Calculated properties

According to HSE06 hybrid DFT, Cl₈Cu₂RuTl (#2) has a computed minimum direct band gap of 0.74 eV.